LDA predicts that wurtzite AlN with Gd on 16.7% of the cation sites ((0001) film at +3% biaxial strain, one quasi-random Al40Gd8N48 cell, single domain) (remark: not checked against measurements) has a C11 of 274 GPa, a C12 of 110 GPa, a C13 of 113 GPa, a C33 of 237 GPa and a C44 of 102 GPa. PBEsol gives polar orthorhombic (Pca21) ZrO2 with Y on 3.12% of the cation sites, Ga on 3.12% of the cation sites and compensating vacancies on 1.56% of the O sites (stress-free, one quasi-random Zr30YGaO63 cell, single domain, axis 1 the long one and 3 along the polarization as counted from fluorite) (remark: not checked against measurements) a C11 of 335 GPa, a C22 of 371 GPa, a C33 of 368 GPa, a C23 of 128 GPa, a C13 of 110 GPa and a C12 of 142 GPa. r²SCAN gives wurtzite AlN with 8.33% Gd on the cation sublattice ((0001) film at -2% biaxial strain, one quasi-random Al44Gd4N48 cell, single domain) (remark: not checked against measurements) a C11 of 382 GPa, a C12 of 161 GPa, a C13 of 118 GPa, a C33 of 378 GPa and a C44 of 97 GPa. PBEsol gives polar orthorhombic (Pca21) HfO2 with Ca on 3.12% of the cation sites and compensating vacancies on 1.56% of the O sites ((001) film at -2% biaxial strain, one quasi-random Hf31CaO63 cell, single domain, axis 1 the long one and 3 along the polarization as counted from fluorite) (remark: not checked against measurements) a C11 of 437 GPa, a C22 of 389 GPa, a C33 of 412 GPa, a C23 of 148 GPa, a C13 of 144 GPa and a C12 of 195 GPa. PBEsol gives polar orthorhombic (Pca21) Hf0.5Zr0.5O2 with Ca on 3.12% of the cation sites and compensating vacancies on 1.56% of the O sites ((001) film at +1% biaxial strain, one quasi-random Zr16Hf15CaO63 cell, single domain, axis 1 the long one and 3 along the polarization as counted from fluorite) (remark: not checked against measurements) a C11 of 320 GPa, a C22 of 363 GPa, a C33 of 354 GPa, a C23 of 117 GPa, a C13 of 101 GPa and a C12 of 118 GPa. PBEsol gives polar orthorhombic (Pca21) HfO2 with Si on 6.25% of the cation sites ((001) film at +1% biaxial strain, one quasi-random Hf30Si2O64 cell, single domain, axis 1 the long one and 3 along the polarization as counted from fluorite) (remark: not checked against measurements; the polar phase is strongly distorted) a C11 of 239 GPa, a C22 of 362 GPa, a C33 of 367 GPa, a C23 of 132 GPa, a C13 of 80 GPa and a C12 of 97 GPa. LDA gives polar orthorhombic (Pca21) Hf0.5Zr0.5O2 with Gd on 3.12% of the cation sites and F on 1.56% of the anion sites (stress-free, one quasi-random Zr16Hf15GdO63F cell, single domain, axis 1 the long one and 3 along the polarization as counted from fluorite) (remark: not checked against measurements) a C11 of 408 GPa, a C22 of 400 GPa, a C33 of 382 GPa, a C23 of 137 GPa, a C13 of 131 GPa and a C12 of 168 GPa. PBEsol gives polar orthorhombic (Pca21) Hf0.25Zr0.75O2 with Sc on 6.25% of the cation sites and compensating vacancies on 1.56% of the O sites (stress-free, one quasi-random Zr23Hf7Sc2O63 cell, single domain, axis 1 the long one and 3 along the polarization as counted from fluorite) (remark: not checked against measurements) a C11 of 358 GPa, a C22 of 371 GPa, a C33 of 370 GPa, a C23 of 127 GPa, a C13 of 113 GPa and a C12 of 145 GPa. r²SCAN gives polar orthorhombic (Pca21) ZrO2 with Sc on 3.12% of the cation sites and V on 3.12% of the cation sites (stress-free, one quasi-random Zr30ScVO64 cell, single domain, axis 1 the long one and 3 along the polarization as counted from fluorite) (remark: not checked against measurements) a C11 of 304 GPa, a C22 of 372 GPa, a C33 of 371 GPa, a C23 of 123 GPa, a C13 of 89 GPa and a C12 of 116 GPa. PBEsol predicts that wurtzite Al0.67Sc0.33N with Gd on 4.17% of the cation sites (stress-free, one quasi-random Al30Sc16Gd2N48 cell, single domain) (remark: not checked against measurements) has a C11 of 281 GPa, a C12 of 148 GPa, a C13 of 130 GPa, a C33 of 175 GPa and a C44 of 94 GPa. r²SCAN+rVV10 predicts that ZrO2 in the polar orthorhombic Pca2_1 structure with Gd replacing 3.12% and Sc replacing 3.12% of the cations, charge-balanced by vacancies on 1.56% of the O sites (stress-free, one quasi-random Zr30GdScO63 cell, single domain, axis 1 the long one and 3 along the polarization as counted from fluorite) (remark: not checked against measurements) has a C11 of 359 GPa, a C22 of 375 GPa, a C33 of 371 GPa, a C23 of 127 GPa, a C13 of 112 GPa and a C12 of 145 GPa. r²SCAN+rVV10 gives In-Y co-doped wurtzite AlN with 16.7% In and 16.7% Y on the cation sites (stress-free, one quasi-random Al32In8Y8N48 cell, single domain) (remark: not checked against measurements) a C11 of 286 GPa, a C12 of 133 GPa, a C13 of 114 GPa, a C33 of 276 GPa and a C44 of 81 GPa. PBEsol gives wurtzite GaN with 16.7% B on the cation sublattice ((0001) film at +2% biaxial strain, one quasi-random Ga40B8N48 cell, single domain) (remark: not checked against measurements) a C11 of 322 GPa, a C12 of 96 GPa, a C13 of 91 GPa, a C33 of 389 GPa and a C44 of 105 GPa. r²SCAN+rVV10 predicts that polar orthorhombic (Pca21) HfO2 with Nd on 6.25% of the cation sites and compensating vacancies on 1.56% of the O sites ((111) film at +2% biaxial strain, one quasi-random Hf30Nd2O63 cell, single domain, axis 1 the long one and 3 along the polarization as counted from fluorite) (remark: not checked against measurements) has a C11 of 287 GPa, a C22 of 362 GPa, a C33 of 363 GPa, a C23 of 108 GPa, a C13 of 75 GPa and a C12 of 100 GPa. r²SCAN+rVV10 gives polar orthorhombic (Pca21) ZrO2 with Ga on 6.25% of the cation sites and compensating vacancies on 1.56% of the O sites ((001) film at +3% biaxial strain, one quasi-random Zr30Ga2O63 cell, single domain, axis 1 the long one and 3 along the polarization as counted from fluorite) (remark: not checked against measurements; the polar phase is strongly distorted) a C11 of 168 GPa, a C22 of 326 GPa, a C33 of 333 GPa, a C23 of 108 GPa, a C13 of 60 GPa and a C12 of 34 GPa. LDA gives polar orthorhombic (Pca21) HfO2 with Eu on 6.25% of the cation sites and compensating vacancies on 1.56% of the O sites (stress-free, one quasi-random Hf30Eu2O63 cell, single domain, axis 1 the long one and 3 along the polarization as counted from fluorite) (remark: not checked against measurements) a C11 of 402 GPa, a C22 of 393 GPa, a C33 of 383 GPa, a C23 of 134 GPa, a C13 of 132 GPa and a C12 of 164 GPa. HSE06 gives HfO2 in the polar orthorhombic Pca2_1 structure with Al replacing 12.5% and Si replacing 6.25% of the cations, charge-balanced by vacancies on 3.12% of the O sites (stress-free, one quasi-random Hf26Al4Si2O62 cell, single domain, axis 1 the long one and 3 along the polarization as counted from fluorite) (remark: not checked against measurements; the polar phase is strongly distorted) a C11 of 256 GPa, a C22 of 349 GPa, a C33 of 332 GPa, a C23 of 109 GPa, a C13 of 77 GPa and a C12 of 117 GPa.